Compound, Case, Method, Remark, "Log10 of the equilibrium fractional coverage by the intact molecule, ignoring reactions (250 °C)"
amorphous HfO₂ surface with an OH density of 6.7 nm⁻², "HfCl4 adsorbed on a full inhibitor layer of 1,2-ethanedithiol (bound by ethanedithiol + OH* → C2H5S2* + H2O; 3.3 per nm²), less one molecule per cell,, 1.19 nm² cell, gas at 10 Pa", transition-state theory on rev-vdW-DF2//r2SCAN+rVV10, not checked against measurements; one patch of a glass that a learned potential made; with estimated vibrations, -3.1
amorphous SiO₂ surface with an OH density of 4.1 nm⁻², "(cyclopentadienyl)tris(dimethylamido)hafnium adsorbed on a full inhibitor layer of octylphosphonic acid (bound by OctPO3H2 + OH* → PC8H18O3* + H2O; 4.1 per nm²), 1.45 nm² cell, gas at 10 Pa", transition-state theory on optB88-vdW//r2SCAN+rVV10, not checked against measurements; one patch of a glass that a learned potential made; the slab has a lower form; with estimated vibrations, -6.8
clean (0001) surface of ruthenium, "bis(cyclopentadienyl)cobalt adsorbed on a full inhibitor layer of butanethiol (bound by BuSH → C4H9S* + ½ H2; 5.7 per nm²), less one molecule per cell,, 1.57 nm² cell, gas at 10 Pa", transition-state theory on rev-vdW-DF2//r2SCAN+rVV10, not checked against measurements; with estimated vibrations, -8.9
clean (111) surface of copper, "bis(ethylcyclopentadienyl)ruthenium adsorbed on a full inhibitor layer of butyltrihydroxysilane (bound by Si(nBu)(OH)3 → SiC4H11O3* + ½ H2; 5.4 per nm²), less one molecule per cell,, 1.48 nm² cell, gas at 10 Pa", transition-state theory on optB88-vdW//r2SCAN+rVV10, not checked against measurements; the reference layer relaxed to a lower form; with estimated vibrations, -7.8